pyrite-type CdO2; DFT-r2SCAN; volume: 12.5 Å³ per atom
InSe3 (P1); DFT-r2SCAN; density: 4.78 g/cm³; energy above competing phases: 56 meV/atom; cohesive energy: 2.87 eV/atom
Li5AsS4Br2 (Amm2); DFT-r2SCAN; calculated Kane energy of the transition across the least direct gap: 0.00 eV
Sc4TeS2 (R-3m); r2SCAN+rVV10; calculated band gap: 0.00 eV
SnGe (F-43m); r2SCAN+rVV10; bulk modulus: 57 GPa
Ag2HgSnSe2S2 (C2); DFT-r2SCAN; bulk modulus: 50 GPa
Co2Al3 (I4/mmm); DFT-r2SCAN; root-mean-square Fermi velocity: 5.06 10⁵ m/s; plasma frequency along a: 4.43 eV; plasma frequency along b: 4.43 eV; plasma frequency along c: 1.48 eV
BaNd2NiO5 (Immm); r2SCAN+U (remark: 4f moments left out); net moment: 0.00 μB per atom
SmCuS2 (P2_1/c); r2SCAN+rVV10 (remark: 4f moments left out); net moment: 0.00 μB per atom
La4Mg3Sn (R-3m); Meep, on r2SCAN; contrast of the mask's dense lines: 92.9 %; mask's difference in best focus between two pitches: 15.2 nm
Zr3PdC(010) slab (Cmcm); DFT-r2SCAN; surface energy: 1.77 J/m²
Hf7B6CN2(010) slab (Cmmm); DFT-r2SCAN; surface energy: 1.74 J/m²